{"formula": "Co₃Cu₃In₂Bi₂", "sg": "Pmm2", "xc": "DFT (PBEsol)", "net magnetic moment [μB/atom]": 0.2}
{"formula": "TaVS₅", "sg": "Pm", "case": "under an applied pressure of 9 GPa", "xc": "DFT (PBE)", "density of states within about 0.2 eV of the Fermi level [states/eV per atom]": 0.462}
{"formula": "ScGaAl₂As₄", "sg": "I4/mmm", "xc": "DFT (r2SCAN)", "density of states within about 0.2 eV of the Fermi level [states/eV per atom]": 0.331}
{"formula": "CuPt-ordered In2AsSb", "sg": "R3m", "xc": "PET-MAD-S 1.6 (machine-learned potential)", "remark": "without LO-TO splitting", "highest zone-center phonon frequency [cm-1]": 204}